- the gas-phase reaction C6H5NH2 + SiCl(OSiH3)3 → HCl + Si(OSiH3)3(NHC6H5), second reactant: a molecular model of a chloride; surface modeled: silica: ωB97M-V//ωB97X-D3(BJ) (remark: not checked against measurements) ΔH_rxn at 298 K 20.3 kJ mol⁻¹, reaction Gibbs free energy (T = 100 °C, p = 1 bar) 41.1 kJ mol⁻¹, reaction Gibbs free energy (T = 200 °C, p = 1 bar) 46.7 kJ mol⁻¹, reaction Gibbs free energy (T = 300 °C, p = 1 bar) 52.2 kJ mol⁻¹, reaction Gibbs free energy (T = 400 °C, p = 1 bar) 57.6 kJ mol⁻¹
- the Σ9 (771)/(-5-57)[1-10] asymmetric tilt grain boundary in diamond-cubic C: r2SCAN meta-GGA (remark: not checked against measurements; a lower structure may exist) work of separation (W_sep) 6.99 J/m2
- wurtzite beryllium oxide, Zn atom occupying a Be lattice site, defects of charge -2 at 1×10²⁰ cm⁻³, no scattering by free electrons or holes, mean over crystal directions: PBEsol (partly with r2SCAN force constants) + T-matrix and Boltzmann transport (remark: the same calculation in r2SCAN missed its lab check on dopants that give free carriers; the defect's scattering is probably a little low) phonon heat conductivity at a temperature of 200 K 135 W/m-K, phonon heat conductivity at a temperature of 400 K 94.0 W/m-K, phonon heat conductivity at a temperature of 600 K 74.0 W/m-K
- Si substituting for Al at the coincidence interface of NiAl(110) with bcc Ta(110), substituting on the most open Al site, one solute atom per 0.70 nm², matched at 2:3 surface cells, rotated by 0°, Ta strained by 0.1% and 0.1%: r2SCAN meta-GGA (remark: not checked against measurements; an idealized interface, with no sites tried inside the Ta) E_seg relative to a substitutional site in bulk NiAl (negative if bound) -0.32 eV
- lanthanum hexaboride (LaB₆) in Pm3̄m, geometry optimized at the r²SCAN level: LAK + Boltzmann transport with a constant relaxation time (remark: the same calculation in r2SCAN missed its lab check on Hall coefficients for a constant mean free path) weak-field ordinary Hall coefficient at 295 K -3.79 ×10⁻¹⁰ m³/C
- F–Zr pair (neutral atoms, isolated), collision treated classically, repulsive wall only, lowest state found, as a function of relative translational energy: scalar-relativistic LDA (remark: not checked against measurements) diffusion cross-section Q⁽¹⁾ at E = 100 eV 2.66 Å², diffusion cross-section Q⁽¹⁾ at E = 300 eV 1.65 Å², diffusion cross-section Q⁽¹⁾ at E = 1000 eV 0.837 Å², diffusion cross-section Q⁽¹⁾ at E = 3000 eV 0.378 Å²
- amorphous ternary oxide containing indium and gallium in a mole ratio of 1 to 2, O atom (bonded to 1 In and 3 Ga at 1.96 to 2.24 Å), defect-free, melt-quenched sample 1: LAK on r2SCAN geometries (remark: such values missed their lab check; a learned potential made the glass) C_Q(¹⁷O) 3.52 MHz
- zinc blende AlN with In on 16.7% of the cation sites, stress-free, one quasi-random Al40In8N48 cell: HSE06 on r2SCAN+rVV10 geometries (remark: this method missed its lab check) calculated band gap (counting any defect levels) 3.95 eV